First-principles data

Within HSE06, an O atom (bonded to 1 N at 1.29 Å and 1 In at 2.11 Å with an angle of 114°; bonded to the added N; 0.5 Å into the amorphous InGa3Zn2O8 from the interface) at an O vacancy with added N (charge +4; spin moment 1 μB; at the interface) in a stack of amorphous HfO2/amorphous InGa3Zn2O8 heterostructure (remark: one small model of the interface; includes a wider rearrangement of the stack; atoms move off their sites) is found to have an intrinsic-atomic-orbital (IAO) charge of O (ground state) of -0.41 e.

An O atom (bonded to 4 Zr at 2.15 to 2.68 Å; 5.1 Å from the defect's centre; 5.1 Å into the amorphous ZrO2 from the other interface) at an O vacancy (charge 0; 5.6 Å into the amorphous ZrO2 from the interface) in a stack of amorphous ZrO2 on amorphous Al2O3 was studied in HSE06 (remark: one small model of the interface), where its intrinsic-atomic-orbital (IAO) charge of O (ground state) equals -0.87 e.

Within HSE06, an O atom (bonded to 2 Si at 1.61 to 1.62 Å with an angle of 156°; 3.1 Å from the defect's centre; 2.0 Å into the amorphous SiO2 from the interface at the C face (000-1) of 4H-SiC) at a C dangling bond (backed by three Si) with P in place of the C (charge 0; 0.3 Å into the 4H-SiC from the interface at the C face (000-1) of 4H-SiC) in a stack of SiO2 on the (0001) and (000-1) surfaces of 4H-SiC (remark: one small model of the interface) is found to have an intrinsic-atomic-orbital (IAO) charge of O (ground state) of -0.91 e.

An O atom (bonded to 1 H at 0.96 Å, 1 Ga at 2.05 Å and 1 In at 2.07 Å; bonded to the added H; 0.9 Å into the amorphous InGaZnO4 from the interface) at interstitial H (charge +1; 0.6 Å into the amorphous InGaZnO4 from the interface) in a stack of a-SiO2-coated a-InGaZnO4 (model structure 2) was studied in HSE06 (remark: one small model of the interface; atoms move off their sites), where its intrinsic-atomic-orbital (IAO) charge of O (ground state) equals -0.78 e.

An O atom (bonded to 1 Al at 1.73 Å, 1 Zn at 1.94 Å and 1 In at 2.06 Å; 2.8 Å from the defect's centre; 0.2 Å into the amorphous In3GaZn2O8 from the interface) at an O vacancy with added H (charge +1; 0.8 Å into the amorphous In3GaZn2O8 from the interface) in a stack of amorphous Al2O3 on amorphous In3GaZn2O8 was studied in HSE06 (remark: one small model of the interface), where its intrinsic-atomic-orbital (IAO) charge of O (ground state) equals -0.99 e.

An O atom (bonded to 1 Ge at 1.84 Å and 2 Al at 1.85 to 1.92 Å; 1.8 Å from the defect's centre; 1.5 Å into the amorphous Al2O3 from the interface) at a Ge dangling bond (backed by three Ge) (charge +1; 0.3 Å into the Ge from the interface) in a stack of Al2O3/Ge(001) interface was studied in HSE06 (remark: one small model of the interface; includes a wider rearrangement of the stack), where its intrinsic-atomic-orbital (IAO) charge of O (ground state) equals -0.79 e.

An O atom (bonded to 3 Al at 1.77 to 1.81 Å; 2.0 Å from the defect's centre; 3.0 Å into the amorphous Al2O3 from the interface) at an O vacancy (charge +2; 4.2 Å into the amorphous Al2O3 from the interface) in a stack of amorphous HfO2/amorphous Al2O3 heterostructure was studied in HSE06 (remark: one small model of the interface; includes a wider rearrangement of the stack), where its intrinsic-atomic-orbital (IAO) charge of O (ground state) equals -0.88 e.

An O atom (bonded to 1 Zn at 1.99 Å and 3 In at 2.15 to 2.22 Å; 3.2 Å from the defect's centre; 3.0 Å into the amorphous InGaZnO4 from the interface) at an O vacancy with added N (charge +1; 0.1 Å into the amorphous InGaZnO4 from the interface) in a stack of amorphous Al2O3/amorphous InGaZnO4 heterostructure was studied in HSE06 (remark: one small model of the interface; includes a wider rearrangement of the stack), where its intrinsic-atomic-orbital (IAO) charge of O (ground state) equals -0.94 e.